Task: estimate the GGA-PBE result for the (001) surface of α-cristobalite SiO2 in P41212 (8.9 Å film).
Answer: electron affinity 4.5 eV
Experiment gives SiO2 (amorphous) an electron affinity of 0.9 eV (300 K, approximate).

Task: estimate the LDA result for the (010) surface of Y2O3 in Pbcn (5.8 Å film).
Answer: electron affinity 2.8 eV
In experiments on Y2O3 (Ia-3), the electron affinity is 1.84 eV.

Task: estimate the vdW-DF-cx result for the (10-10) surface of MgTe in P63mc (8.0 Å film).
Answer: electron affinity 3.5 eV

Task: estimate the r²SCAN result for the (001) face of TiO2 (titanium dioxide) in Pnma, #62 (13.6 Å slab).
Answer: electron affinity 3.8 eV
Measurements on TiO2 (rutile, P42/mnm) find an electron affinity of 3.9 eV (approximate).

Q: What does HSE06@PBE give for a freestanding sheet of α-magnesium chloride (number of layers: 1)?
A: The electron affinity is 1.8 eV.

Task: estimate the SCAN result for the (10-10) surface of wurtzite SiGe in P63mc (16.9 Å film, hydrogen-capped).
Answer: electron affinity 3.6 eV

Q: What does LDA give for an ordered Sn0.5Ge0.5O2(100) slab in P-42_1m, #113 (9.2 Å slab)?
A: The electron affinity is 6.5 eV.

Task: estimate the RPBE result for the (11-20) surface of Mg2HgZnTe4 in R3m (9.1 Å film).
Answer: electron affinity 3.5 eV

Q: What does GGA-PBEsol give for a hexagonal-diamond germanium(10-10) slab (H-terminated 3.5 Å slab)?
A: The electron affinity is 3.4 eV.

Q: What does HSE06@PBE give for a freestanding sheet of 1T-tin disulfide (number of layers: 1)?
A: The electron affinity is 4.9 eV.
Experiment gives SnS2 (P-3m1) an electron affinity of 4.16 eV (single crystal, 300 K, slight surface contamination, possible band bending, XPS and IPES).

Q: What does HSE06@PBE give for a freestanding sheet of GeSb2Se2Te2 (remark: doubtful)?
A: The electron affinity is 5.2 eV.

Task: estimate the GGA-PBE result for gallium on the tin site in a sheet of SnPS3 (sublattice concentration 1/6).
Answer: electron affinity 4.9 eV

Q: What does GGA-PBEsol give for an ilmenite lithium niobate(0001) slab (18.5 Å slab)?
A: The electron affinity is 2.7 eV.
In the lab, LiNbO3 (R3c) shows an electron affinity of 1.5 eV.

Q: What does HSE06@PBE give for the (110) face of GaAs (gallium arsenide) (12.2 Å slab)?
A: The electron affinity is 3.9 eV.
In experiments on it, the electron affinity is 4.07 eV (single crystal, (110) face, photoelectric threshold minus gap).

Task: estimate the HSEsol result for an Al4P2AsSb(11-20) slab in R3m, #160 (4.0 Å slab).
Answer: electron affinity 3.6 eV

Task: estimate the PBE+D3(BJ) result for a sheet of ZrSeTe in R3m (1 layer) (remark: doubtful).
Answer: electron affinity 5.1 eV